HSE06+BSE gives orthorhombic C2H3P in Cmc21 (lattice parameters set to C2H3As values) a binding energy of the lowest direct exciton of 2.807 eV and an energy of the lowest bright exciton of 3.963 eV. r²SCAN-L gives hexagonal AuBi in P63/mmc a volume of 26.2 Å³/atom. r²SCAN+D3(BJ) predicts that monoclinic C2H3AuClN in P21/m (P = 1.5 GPa) has a calculated smallest direct gap of 3.605 eV. PET-OMAD-S (machine-learned potential) gives hexagonal GaSc6Si in P-6m2 a shear modulus (Hill average) of 41.78 GPa, a Young's modulus (Hill average) of 104.0 GPa, an elastic constant C11 of 115.2 GPa, an elastic constant C12 of 42.44 GPa, an elastic constant C13 of 44.57 GPa and an elastic constant C33 of 117.7 GPa. DFT-PBEsol gives rhombohedral CrN5Zr4 in R-3m (+3.6% uniaxial deformation along [0001]) a calculated band gap of 0.00 eV. DFT (LDA) predicts that 4Hc-Se2Ta in P63mc (+1% isotropic strain within the (0001) plane) has a density of states within about 0.4 eV of the Fermi level of 0.692 states/eV per atom. hybrid DFT (HSE06) gives hexagonal CaCdOS in P63mc (+1.5% strain along [0001], no Poisson relaxation) a calculated band gap of 2.74 eV. rev-vdW-DF2 gives tetragonal AsLiO2 in P4/nmm a volume of 11.1 Å³/atom. DFT (r2SCAN) gives rhombohedral Li6MoO6 in R-3 a static permittivity of 18.1. DFT-PBEsol predicts that BaZnSb2 in P4/nmm has a volume of 28.9 Å³/atom. DFT (r2SCAN) gives Gd3FeIn in Pm-3m (remark: doubtful) a calculated band gap of 0.00 eV. r²SCAN+rVV10 gives Fe2I5Br in Cm a mean distance from the Fe site to its 6 nearest neighbours of 2.730 Å.